At the r²SCAN+rVV10 level, Hg2ZnCl4 in Pnma shows a D_calc of 5.07 g/cc, a formation energy ΔE_cp relative to the most competing phases of 63 meV per atom and a cohesive energy of the solid of 2.17 eV atom⁻¹.

At the r²SCAN level, ZrGa2 in Cmmm shows a r2SCAN resistivity of a square wire of width 8 nm at 300 K of 30.0 μΩ·cm.